crystal	symmetry	functional	result
C15H11ClO2	P21	r2SCAN+rVV10	atomic volume 9.9 A^3/atom
Tl2HfSe3	P21/m	r2SCAN+rVV10	elastic constant C46 -10.4 GPa
KU(BO3)2	R-3	r2SCAN+U	formation energy from the elements -2.92 eV atom⁻¹
La3PS2	Immm	r2SCAN+rVV10	La-5d N(EF) per eV per La atom 0.60; La-4f N(EF) per eV per La atom 0.12; P-3p N(EF) per eV per P atom 0.076; S-3p N(EF) per eV per S atom 0.051
Ag3AsSe4	Pmn21	r2SCAN+rVV10	energy offset between the first and second valence bands 0.00 eV
Ca5PaN5	C2/m	r2SCAN shifted to the HSE06 gap	theoretical absorption onset relative to the band gap 0.42 eV; direct absorption onset at α = 10 μm⁻¹ 1.90 eV; coefficient of direct absorption for 589 nm light 11 per μm; ideal solar cell efficiency for a 0.5 μm thick absorber with direct absorption only 21.1 %
BaNiN3	C2/m	r²SCAN	electron effective mass 5.80 m0
NpTi2O6	C2/m	r²SCAN	formation energy from the elements -3.46 eV atom⁻¹
Sr3CdPtO6	R-3c	r2SCAN+SOC	magnitude of the valence-band spin splitting 0.00 meV; VB spin-splitting coefficient α 0.00 eV Å; magnitude of the conduction-band spin splitting 0.00 meV; conduction-band spin-splitting constant α 0.00 eV Å
C26H22CuN8O12	P-1	r2SCAN+rVV10 shifted to the HSE06 gap	principal index of refraction at λ = 589 nm with vibration direction 54° from c 1.58; refractive index at 589 nm for light polarized at 5° to b 1.74; principal index of refraction at λ = 589 nm with vibration direction 42° from c 1.82
Cs2AlU3O12	R-3m	r²SCAN	unscreened free-electron (Drude) plasma energy 1.23 eV; smallest eigenvalue of the unscreened plasma frequency tensor 0.95 eV; lowest plasmon energy 0.96 eV; width of the transparent region above the plasmon frequency 2.19 eV; solar absorptance αs (opaque) 86 %; visible light transmission (VLT) through a 10 nm film 93 %
double perovskite NiMnIn2O6	-	r2SCAN+U	elastic constant C46 -0.6 GPa
ZrTiMoO6	Pc	HSE	theoretical direct band gap 1.34 eV
Sc6C2AsSe3	C2/m	r²SCAN	number of 3d electrons per scandium atom in filled states 1.8; occupied Sc 3d band center relative to the Fermi level -3.19 eV; number of 2p electrons per carbon atom in filled states 3.6; occupied C 2p band center relative to the Fermi level -2.35 eV; number of 4s electrons per arsenic atom in filled states 1.5; occupied As 4s band center relative to the Fermi level -11.41 eV
CaScPt	P4/nmm	r²SCAN	atomic volume 24.6 A^3/atom
tau-boride Zr2Co21B6	-	r2SCAN+SOC	μ₀M_spin 1.09 T